DFT results

According to RPBE, V_O near the a-SiO₂/a-InGaZnO₄ interface, model 2 (1.8 Å into the amorphous SiO2 from interface 1, total charge 0, reaction: among the atoms of Si-Si + NH3, a step that breaks Si-H and N-H and forms Si-H and N-H) (remark: one path at one site in one model; only one step of a longer route, starting from an intermediate; not checked against measurements) has an energy of the reaction-path starting point relative to the neutral site and NH₃ at infinite separation of -0.52 eV and an energy of the reaction-path end point relative to the neutral site and NH₃ at infinite separation of -0.52 eV.

At the HSE06 at r2SCAN's lattice level, C on O's site next to a vacancy of O in HfZrO4 in Pc (polar orthorhombic phase, Hf and Zr in alternate (001) planes, charge +3, at a 3-fold site of O, C1 symmetry) shows a bond length r(C–O) in the defect centre of 1.393 angstrom.

At the HSE06 level, a pair made of an oxygen vacancy and a nitrogen-on-oxygen substitution in C-type Y₂O₃ (charge 0, spin 1/2, about C1 symmetry, nucleus: O with 4 Y at 2.18 to 2.35 Å, 6.21 Å from the atom with the most spin) shows an isotropic part of the ¹⁷O hyperfine tensor of -9.26 MHz, an axial component of the ¹⁷O hyperfine tensor, (A∥ − A_iso)/2 of -1.40 MHz, a C_Q(¹⁷O) of -0.79 MHz, a η_Q of 0.49, a spin density integrated over the atom's Voronoi cell of 0.010 electrons and a s-projected spin magnetization within the atom's PAW sphere of 0.001 electrons.

At the PBEsol on HSE06 geometries level, an aluminum-on-silicon substitution in ZrSiO₄ in I4₁/amd (charge 0, spin 1/2, about Cs symmetry, nucleus: Si with 4 O at 1.62 to 1.63 Å, 3.3 Å from the atom with the most spin) (remark: a lower, rearranged state exists; the isotropic part lacks core polarization) shows a ²⁹Si Fermi contact term of 3.22 MHz and a ²⁹Si dipolar hyperfine coupling T (A∥ = a_iso + 2T) of -0.20 MHz.

According to RPBE, a single Cu adatom on 1 ML pseudomorphic Cu/Pt(111) (remark: the same calculation in r2SCAN+rVV10 missed its lab check on metal adatoms; the added element's arrangement is assumed) has an adsorption energy relative to the free atom (negative = bound) of -2.428 eV.

At the r2SCAN with a full core hole level, an O atom (of a hydroxyl; neighbours Zn at 1.89 Å (which has 4 O), Zn at 2.04 Å (5 O), In at 2.30 Å (6 O); H at 0.970 Å; 0.97 Å from the defect) at interstitial H (charge +1; as a hydroxyl; nearest metals Zn at 2.3 Å, Zn at 2.4 Å, Ga at 2.5 Å, In at 2.9 Å and In at 2.9 Å) in amorphous indium gallium zinc oxide with an atomic ratio of In:Ga:Zn = 2:1:3 (remark: such values missed their lab check; a learned potential made the glass) shows a chemical shift of the O K absorption edge onset vs. the same atom with the defect absent of 1.85 eV and a defect-induced shift of the same atom's O K-edge absorption centroid of 1.03 eV.

At the PBEsol ΔSCF on r2SCAN geometries level, a pair made of a zinc-on-gallium substitution and a titanium-on-gallium substitution in β-Ga₂O₃ (charge 0, on the Ga site with 6 O at 1.94 to 2.07 Å, atom: Zn with 6 O at 1.98 to 2.26 Å, part of the defect) (remark: such values missed their lab check, which had only other elements) shows a Zn 2p BE shift referenced to the zinc-on-gallium defect with charge -1 of 0.61 eV.

At the r2SCAN level, Sb on Si's site in Ti5Si3 in P63/mcm (rich limits set by the pure elements or spontaneous vacancies, ignoring other compounds) (remark: not checked against measurements) shows a dissolution energy of Sb from bulk Sb (Ti-rich) of -1.24 eV and a dissolution energy of Sb from bulk Sb (Si-rich) of 0.94 eV.

According to harmonic transition-state theory on optB88-vdW//rev-vdW-DF2, the reaction Ta(CH3O)N* + H* → TaN* + CH3OH* on N-terminated ε-TaN(10-11) (remark: the same calculation in rev-vdW-DF2 missed its lab check on barriers; a much lower path may exist) has a 200 °C forward rate constant per site at unit coverages, log10(k/s⁻¹) of -20.0, a 300 °C forward rate constant per site at unit coverages, log10(k/s⁻¹) of -14.4, a 400 °C forward rate constant per site at unit coverages, log10(k/s⁻¹) of -10.4 and a base-10 logarithm of the per-site reverse rate constant in s⁻¹ at 300 °C and unit coverages of 3.5.

At the r2SCAN+rVV10//rev-vdW-DF2 level, the elementary step SiH₃N(CH₃)₂* → SiH₂N(CH₃)₂* + H* on NiSi₂(111) (Si termination) with PF₃ pre-adsorbed at 1.7 per nm² (surface cell area 1.15 nm²) (remark: the same calculation in rev-vdW-DF2 missed its lab check on clean surfaces' barriers; an adsorbed state may be short-lived; the barrier may be too high, as the path starts above the reactants' lowest state; the saddle has no imaginary mode on a rigid slab) shows an activation barrier relative to the adsorbed reactant of 0.35 eV.

At the r2SCAN+rVV10 on rev-vdW-DF2 geometries level, an ordered monolayer of the carboxylic acid C13H26O2 (R-COOH → RCOO* + H*, R = dodecyl, H* on a surface anion) on bare tetragonal SrTiO3(001), TiO2-ended (4.95 molecules per nm², 3 per cell) (remark: not checked against measurements) shows a SAM formation energy per molecule vs the unfunctionalized surface and gas-phase precursor (negative if exothermic) of -2.90 eV.

According to r2SCAN on HSE06 geometries, a pair made of a nitrogen-on-oxygen substitution and a nitrogen-on-oxygen substitution in ZnGaInO₄ in P2/m (Ga and Zn ordered in rows, charge +2, spin 1, on the O site with 2 Ga and 2 Zn at a mean 1.99 Å and the O site with 3 In and 1 Zn at a mean 2.12 Å, about C1 symmetry, nucleus: Ga with 4 O at 1.87 to 2.13 Å and 1 N at 2.00 Å, 2.81 Å from the atom with the most spin) (remark: the ground state is unsure; the isotropic part lacks core polarization; in a test radical the isotropic part was over 25% off the all-electron value) has a ⁶⁹Ga isotropic hyperfine coupling of 225 MHz and a ⁶⁹Ga anisotropic hyperfine parameter b (A∥ = a + 2b) of 11.7 MHz.

At the optB86b-vdW on r2SCAN geometries level, vacancy-mediated migration of bismuth in AlRu in Pm3̄m (substitutional on the Al site, paired with V_Al) (remark: not checked against measurements; a structure wasn't relaxed in its final electronic state; the vacancy wasn't relaxed in its final electronic state; in the lowest pair an atom of Ru has filled the Al vacancy and left its own site empty) shows an E_b(solute–vacancy), with E_b > 0 for attraction of 0.57 eV.

According to DD-PBE0 on HSE06 geometries, a pair made of a nitrogen-on-oxygen substitution and a nitrogen-on-oxygen substitution in hexagonal La₂O₃ (charge -1, spin 1/2, on the O site with 6 La at a mean 2.73 Å and the O site with 4 La at a mean 2.39 Å, about Cs symmetry, nucleus: N with 4 La at 2.34 to 2.39 Å, part of the defect, 3.12 Å from the atom with the most spin) (remark: this charge is never the stable one) has a ¹⁴N Fermi contact hyperfine constant of 2.87 MHz, a nitrogen-14 anisotropic hyperfine parameter (A∥ − a)/2 of 2.99 MHz, a ¹⁴N quadrupole coupling constant e²qQ/h of 0.80 MHz and a spin density integrated over the atom's Voronoi cell of 0.058 electrons.

At the r2SCAN+rVV10 level, the etch step *AsH + HCl(g) → Cl (on 1 Ga) + *AsH-H (HCl splitting its H-Cl bond; once the site has reacted with 1 HCl) on bare (110)-oriented GaAs substrate (1.35 nm² surface cell) (remark: not checked against measurements; a barrierless path may exist) shows an activation energy E_a with respect to the adsorbed reactant state of 0.86 eV, a transition state energy E_TS referenced to the free reactants of 0.10 eV and a reverse barrier height of 0.54 eV.

According to r2SCAN ΔSCF on r2SCAN+rVV10 geometries, a Cl atom (bonded to Ge; 4.0 Å above the adsorbate-free surface's top heavy atom) of intact adsorbed GeCl4 on Ir(111)-(2×2) with 0.25 ML of O in fcc sites (areal coverage of 0.98 per square nanometer) (remark: its lab check passed, but had no case like this; at best metastable, as a reacted form is lower) has a Cl 2p3/2 binding energy (referenced to the Fermi level, calibrated to one measured line) of 198.04 eV.